Simulation summary

Q: What does optB88-vdW give for a Br-on-Te substitution (Br_Te) (3-fold site) in Sn₂Te₃ in R3̄m (1 in 21) (remark: doubtful: it includes the strain energy of another functional's geometry)?
A: The substitution energy is -1.11 eV.

Task: estimate the r2SCAN result for Hf substituting for Cu in chalcopyrite CuInS2 in I-42d (1 in 8).
Answer: substitution energy 1.18 eV